Calculated properties

* Ti$_5$GeN$_4$ (space group P6$_3$/mmc, no. 194): r2SCAN density 5.68 g/cm³, E$_{compound}$ − E$_{competing}$ phases 13 meV atom⁻¹, E$_{coh}$ 6.33 eV atom⁻¹, total DOS at the Fermi energy 0.45 per eV per atom
* Ni3V2O8 (space group Cmce): r2SCAN density 4.93 g/cm³, E$_{compound}$ − E$_{competing}$ phases -24 meV atom⁻¹, E$_{coh}$ 5.51 eV atom⁻¹; vs expt.: density = 4.86 g/cm³ (powder, X-ray density, X-ray and neutron diffraction)
* GdTe3 (space group Cmcm): optB88-vdW density 7.22 g/cm³, E$_{compound}$ − E$_{competing}$ phases -28 meV atom⁻¹, total DOS at the Fermi energy 0.26 per eV per atom
* Li$_3$Mo$_{15}$Se$_{19}$ (space group P2$_1$/m, no. 11): r2SCAN density 6.03 g/cm³, E$_{compound}$ − E$_{competing}$ phases 26 meV atom⁻¹, E$_{coh}$ 4.40 eV atom⁻¹, total DOS at the Fermi energy 0.37 per eV per atom
* HoNiIn$_4$ (space group Cmcm, no. 63): r2SCAN density 8.77 g/cm³, E$_{compound}$ − E$_{competing}$ phases 27 meV atom⁻¹, total DOS at the Fermi energy 0.29 per eV per atom
* Zr18N (space group P-3m1), no spin: r2SCAN density 6.44 g/cm³, E$_{coh}$ 5.85 eV atom⁻¹, total DOS at the Fermi energy 0.603 per eV per atom
* Cu$_2$ZnIn$_2$S$_5$ (space group Cm, no. 8): r2SCAN+rVV10 density 4.69 g/cm³, E$_{compound}$ − E$_{competing}$ phases 12 meV atom⁻¹, E$_{coh}$ 3.75 eV atom⁻¹
* NiCuSnSb (space group Pmma): r2SCAN density 8.38 g/cm³, E$_{compound}$ − E$_{competing}$ phases 25 meV atom⁻¹, E$_{coh}$ 3.70 eV atom⁻¹, total DOS at the Fermi energy 0.41 per eV per atom
* KIn2Ga2 (space group I4/mmm): r2SCAN+rVV10 density 5.47 g/cm³, E$_{compound}$ − E$_{competing}$ phases 4 meV atom⁻¹, E$_{coh}$ 2.68 eV atom⁻¹, total DOS at the Fermi energy 0.26 per eV per atom
* Hf$_2$Zr$_3$N$_4$ (space group C2/m, no. 12): r2SCAN+rVV10 density 9.65 g/cm³, E$_{compound}$ − E$_{competing}$ phases 40 meV atom⁻¹, E$_{coh}$ 7.42 eV atom⁻¹, total DOS at the Fermi energy 0.38 per eV per atom
* SrAg2SiSe4 (space group I222): r2SCAN+rVV10 density 5.47 g/cm³, E$_{compound}$ − E$_{competing}$ phases -2 meV atom⁻¹, E$_{coh}$ 3.85 eV atom⁻¹
* Sc$_{16}$AgAl$_{47}$ (space group I4/mmm, no. 139): r2SCAN density 3.18 g/cm³, E$_{compound}$ − E$_{competing}$ phases -3 meV atom⁻¹, E$_{coh}$ 4.17 eV atom⁻¹, total DOS at the Fermi energy 0.30 per eV per atom
* Cu$_2$CdSnTe$_3$S (space group Cm, no. 8): r2SCAN+rVV10 density 5.87 g/cm³, E$_{compound}$ − E$_{competing}$ phases 33 meV atom⁻¹, E$_{coh}$ 3.23 eV atom⁻¹
* KGe$_{26}$Te$_{27}$ (space group Fm$\bar{3}$m, no. 225), no spin: HSEsol density 6.33 g/cm³
* Ba3Sc2TiO8 (space group C2/m), no spin: r2SCAN density 5.45 g/cm³, E$_{coh}$ 6.36 eV atom⁻¹
* In$_{16}$Nb$_{15}$TcO$_{48}$ (space group R3, no. 146), no spin: r2SCAN+rVV10 density 5.45 g/cm³, E$_{coh}$ 5.85 eV atom⁻¹
* C40 CrSi2 (space group P6222): r2SCAN density 5.17 g/cm³, E$_{compound}$ − E$_{competing}$ phases 21 meV atom⁻¹, E$_{coh}$ 4.52 eV atom⁻¹; vs expt.: density = 4910 kg/m³ (C40)
* CoHF$_3$ (space group Pnma, no. 62): r2SCAN+U density 3.45 g/cm³, E$_{compound}$ − E$_{competing}$ phases 45 meV atom⁻¹
* BiAsO$_4$ (space group C2/c, no. 15): r2SCAN density 6.97 g/cm³, E$_{coh}$ 3.70 eV atom⁻¹; vs expt.: BiAsO4 (monoclinic, P21/c): density = 7.14 g/cm³ (298 K)
* Hf$_2$ZrSb (space group Cmcm, no. 63): r2SCAN density 10.52 g/cm³, E$_{compound}$ − E$_{competing}$ phases 7 meV atom⁻¹, E$_{coh}$ 5.76 eV atom⁻¹, total DOS at the Fermi energy 0.78 per eV per atom
* Ag7Cu(P2O7)4 (space group C2): r2SCAN density 4.61 g/cm³, E$_{compound}$ − E$_{competing}$ phases 11 meV atom⁻¹, E$_{coh}$ 4.56 eV atom⁻¹
* Zr$_2$ZnAs (space group P2$_1$/m, no. 11): r2SCAN density 7.22 g/cm³, E$_{compound}$ − E$_{competing}$ phases 39 meV atom⁻¹, E$_{coh}$ 4.78 eV atom⁻¹, total DOS at the Fermi energy 0.44 per eV per atom
* Ba$_8$Sr$_8$Ga$_{16}$O$_{39}$(O$_2$) (space group P1, no. 1), no spin: r2SCAN density 5.30 g/cm³, E$_{coh}$ 5.15 eV atom⁻¹
* Hf$_2$Ti$_2$N$_3$ (space group R$\bar{3}$m, no. 166): r2SCAN density 9.75 g/cm³, E$_{compound}$ − E$_{competing}$ phases 53 meV atom⁻¹, E$_{coh}$ 6.90 eV atom⁻¹, total DOS at the Fermi energy 0.34 per eV per atom
* CsNdTe$_2$ (space group R$\bar{3}$m, no. 166): r2SCAN+rVV10 density 5.35 g/cm³, E$_{compound}$ − E$_{competing}$ phases -101 meV atom⁻¹
* pyroxmangite (MnSiO$_3$) (space group P$\bar{1}$, no. 2): r2SCAN+U density 3.75 g/cm³, E$_{compound}$ − E$_{competing}$ phases -5 meV atom⁻¹; vs expt.: MnSiO3 (rhodonite, triclinic, P-1): density = 3.72 g/cm³
* orthorhombic In$_2$Mo$_3$O$_{12}$: r2SCAN density 3.74 g/cm³, E$_{compound}$ − E$_{competing}$ phases -38 meV atom⁻¹, E$_{coh}$ 5.32 eV atom⁻¹
* ScNbO$_4$ (space group C2/c, no. 15): r2SCAN density 5.09 g/cm³, E$_{compound}$ − E$_{competing}$ phases 30 meV atom⁻¹, E$_{coh}$ 6.95 eV atom⁻¹
* Ga$_2$V$_4$O$_9$ (space group P$\bar{3}$c1, no. 165): r2SCAN+rVV10 density 5.47 g/cm³, E$_{compound}$ − E$_{competing}$ phases 36 meV atom⁻¹, E$_{coh}$ 5.91 eV atom⁻¹
* Mn$_6$FeZnN$_2$ (space group P4/mmm, no. 123): r2SCAN density 6.52 g/cm³, E$_{compound}$ − E$_{competing}$ phases 23 meV atom⁻¹, E$_{coh}$ 3.83 eV atom⁻¹, total DOS at the Fermi energy 0.37 per eV per atom
* Zr3N2 (space group R-3c): r2SCAN density 6.93 g/cm³, E$_{compound}$ − E$_{competing}$ phases 31 meV atom⁻¹, E$_{coh}$ 6.90 eV atom⁻¹, total DOS at the Fermi energy 0.38 per eV per atom
* Bi$_4$GeS$_7$ (space group P$\bar{3}$m1, no. 164): r2SCAN+rVV10 density 6.26 g/cm³, E$_{compound}$ − E$_{competing}$ phases 55 meV atom⁻¹, E$_{coh}$ 3.36 eV atom⁻¹